DFT results

formula, space group, case, theory, calculated band gap [eV]
KCN (potassium cyanide), Cc, "(010) face, 4.4 Å film", DFT-HSE06, 7.03
C6CrMo2NbW2, Cm, -, DFT-HSE06, 0.00
intermetallic SrLa4Pt4, I4/m, "(100) face, 14.3 Å film", DFT-HSE06, 0.00
intermetallic FeRu2Sn3, Imma, -, DFT-HSE06, 0.00
SrPb2SnTe4, P4/mmm, -, DD-r²SCANH, 1.10
NaCdAs (sodium cadmium arsenide), F-43m, -, DFT-PBEsol, 0.00
W2NiP3 (tungsten nickel phosphide), C2/m, "(100) face, 12.1 Å film", PBEsol+DMFT, 0.00
intermetallic Y5Pd4Ga, P4/mmm, "(110) face, 4.9 Å film", DFT-HSE06, 0.00